{"compound": "rhombohedral Lu6MoO12", "space_group": "R-3", "system": "-1% uniaxial strain along [0001]", "method": "r²SCAN", "average Poisson strain [%]": 0.249}
{"compound": "LiIr2AgO6", "space_group": "R3", "system": "uniaxial [11-20] strain of +1%", "method": "GGA-PBEsol", "average Poisson strain [%]": -0.432}
{"compound": "Y4Zn3Ga", "space_group": "R-3m", "system": "+3.6% uniaxial strain along [1-100]", "method": "r²SCAN", "average Poisson strain [%]": -0.812}
{"compound": "chalcopyrite zinc silicon diarsenide", "system": "uniaxial [001] strain of +2.4%", "method": "HSE", "average Poisson strain [%]": -0.737}
{"compound": "ScHf2Fe9", "space_group": "R-3m", "system": "uniaxial [0001] strain of -4.5%", "method": "GGA-PBEsol", "average Poisson strain [%]": 1.484}
{"compound": "Co3CuAl3", "space_group": "R3m", "system": "uniaxial [0001] strain of +3%", "method": "GGA-PBEsol", "remark": "doubtful", "average Poisson strain [%]": -0.640}
{"compound": "BaCaAg2As2", "space_group": "P-3m1", "system": "+1.5% uniaxial strain along [11-20]", "method": "HSE", "average Poisson strain [%]": -0.415}
{"compound": "Hf6SnBi2", "space_group": "P-62m", "system": "uniaxial [0001] strain of -3%", "method": "r²SCAN", "average Poisson strain [%]": 0.932}
{"compound": "Nb7Ge", "space_group": "I4/mmm", "system": "uniaxial [110] strain of -1.5%", "method": "r²SCAN", "average Poisson strain [%]": 0.624}
{"compound": "rhombohedral lanthanum iron oxide", "system": "uniaxial [11-20] strain of -2%", "method": "r²SCAN", "average Poisson strain [%]": 0.579}
{"compound": "MgZn4Se2Te3", "space_group": "R3m", "system": "uniaxial [11-20] strain of +2%", "method": "r²SCAN", "average Poisson strain [%]": -0.571}
{"compound": "Ti4RuAu", "space_group": "P4/mmm", "system": "uniaxial [001] strain of +1.2%", "method": "r²SCAN", "average Poisson strain [%]": -0.392}
{"compound": "FeCuGa2", "space_group": "P4/mmm", "system": "-1.2% uniaxial strain along [001]", "method": "GGA-PBEsol", "average Poisson strain [%]": 0.508}
{"compound": "YPt2Sn", "space_group": "P63/mmc", "system": "+1.5% uniaxial strain along [1-100]", "method": "r²SCAN", "average Poisson strain [%]": -0.514}
{"compound": "ordered Mg0.8Zn0.2S", "space_group": "R3m", "system": "uniaxial [11-20] strain of -0.75%", "method": "HSE", "average Poisson strain [%]": 0.242}
{"compound": "Ti3NbC2N2", "space_group": "R3m", "system": "-1.5% uniaxial strain along [11-20]", "method": "r²SCAN", "average Poisson strain [%]": 0.350}
{"compound": "Ir3Co", "space_group": "I4/mmm", "system": "uniaxial [001] strain of +2%", "method": "GGA-PBEsol", "average Poisson strain [%]": -0.581}
{"compound": "Ta2Ir", "space_group": "I4/mmm", "system": "uniaxial [001] strain of +1%", "method": "r²SCAN", "average Poisson strain [%]": -0.384}
{"compound": "CuCd2GaS4", "space_group": "I-42m", "system": "uniaxial [001] strain of -0.5%", "method": "HSE", "average Poisson strain [%]": 0.200}
{"compound": "Y3ScO6", "space_group": "R-3", "system": "+3% uniaxial strain along [0001]", "method": "HSE", "average Poisson strain [%]": -0.935}
{"compound": "Li2TeCl6", "space_group": "P-31m", "system": "uniaxial [1-100] strain of +1.5%", "method": "HSE06+D3", "average Poisson strain [%]": -0.350}
{"compound": "tetragonal dichromium boride", "system": "uniaxial [001] strain of -1%", "method": "r²SCAN", "average Poisson strain [%]": 0.289}
{"compound": "CaAu2Sn7", "space_group": "I4/mmm", "system": "uniaxial [001] strain of +0.75%", "method": "r²SCAN", "average Poisson strain [%]": -0.282}
{"compound": "HfCo4Ge6", "space_group": "I-42m", "system": "uniaxial [110] strain of -0.5%", "method": "r²SCAN", "average Poisson strain [%]": 0.204}
{"compound": "Cd5MgSe4Te2", "space_group": "P3m1", "system": "uniaxial [11-20] strain of +1.6%", "method": "HSE", "average Poisson strain [%]": -0.551}
{"compound": "hexagonal barium titanium selenide", "system": "uniaxial [0001] strain of -2%", "method": "r²SCAN", "average Poisson strain [%]": 0.381}
{"compound": "HfTa2Ge2", "space_group": "P4/mbm", "system": "uniaxial [110] strain of -2%", "method": "r²SCAN", "average Poisson strain [%]": 0.566}
{"compound": "InAlPAs", "space_group": "P3m1", "system": "uniaxial [1-100] strain of +3%", "method": "HSE", "average Poisson strain [%]": -0.730}
{"compound": "MnFeSe2", "space_group": "P-4m2", "system": "uniaxial [001] strain of +3%", "method": "r²SCAN+D3(BJ)", "average Poisson strain [%]": -0.220}
{"compound": "Zr6Co4AgAu", "space_group": "I4/mmm", "system": "uniaxial [001] strain of +0.5%", "method": "r²SCAN", "average Poisson strain [%]": -0.231}
{"compound": "1T-silicon ditelluride", "space_group": "P-3m1", "system": "uniaxial [1-100] strain of -2.4%", "method": "r²SCAN+D3(BJ)", "average Poisson strain [%]": 1.030}
{"compound": "dicobalt boride", "space_group": "I4/mcm", "system": "uniaxial [110] strain of -0.5%", "method": "GGA-PBEsol", "average Poisson strain [%]": 0.179}